the reaction Ir(EtCp)(chd)* + O* → Ir(chd)* + cyclo[C(CH2CH3)(O)CHCHCHCH]* on Ir(111) precovered with 7.4 O per nm², 1.61 nm² cell, chd: 1,3-cyclohexadiene | harmonic transition-state theory on rev-vdW-DF2 (remark: this method missed its lab check on clean surfaces' barriers; includes a transfer of charge that depends on the cell, and is probably overstated; an adsorbed state may be short-lived; the path may rise further; only an estimate, as no saddle converged; may be too fast, as any rise to the separated fragments isn't counted) | log10 of the forward rate constant in s⁻¹ (200 °C, per site at unit coverages): -3.7 | log10 of the forward rate constant in s⁻¹ (300 °C, per site at unit coverages): -0.8 | log10 of the forward rate constant in s⁻¹ (400 °C, per site at unit coverages): 1.3
the reaction cyclo[CCH(O)CH2CH2CCHCHCH2]* → cyclo[CCH(O)CH2CH2CCHCHCH]* + H* on Rh(100) | harmonic transition-state theory on rev-vdW-DF2 (remark: this method missed its lab check on barriers) | log10 of the forward rate constant in s⁻¹ (200 °C): 9.0 | log10 of the forward rate constant in s⁻¹ (300 °C): 9.8 | log10 of the forward rate constant in s⁻¹ (400 °C): 10.3 | log10 of the backward rate constant in s⁻¹ (300 °C, per site at unit coverages): 5.6